Q: What does r²SCAN+rVV10 give for a surface N atom (bonded to 3 Ti, and to Zr of the adsorbate; level with the adsorbate-free surface's top heavy atom) beside the adsorbed product of the step N-H* + ZrCl4 → N-ZrCl3* + HCl on TiN(111) with a complete NH monolayer at the would-be N positions (θ = 1.08 nm⁻²) (remark: an idealized termination; the product may have lower forms)?
A: The N-Ti bond length (min) is 1.98 angstrom, the longest N–Ti bond is 2.03 angstrom and the r(N_surf–Zr_ads) is 2.11 angstrom.